We ran rev-vdW-DF2 on r2SCAN+rVV10 geometries on one H2 molecule on free-standing monolayer h-BN with a four-atom hole (one N and its three neighbours) whose 6 rim atoms each carry one H (remark: r2SCAN+rVV10 missed its lab check on the few such cases measured; partly strain, at r2SCAN+rVV10's lattice constant) and found that its permeation transition-state energy relative to the gas phase is 0.44 eV and its ΔE‡ for passage through the sheet from the physisorption well is 0.51 eV.
We ran r2SCAN+rVV10 on a lone H₂S molecule on substrate-free graphene with a C6 ring vacancy whose 6 perimeter carbon sites are occupied by nitrogen (remark: r2SCAN+rVV10 missed its lab check on the few such cases measured; one such state, which may not be the lowest) and found that its energy relative to the free gas (dissociated and chemisorbed) is -0.51 eV.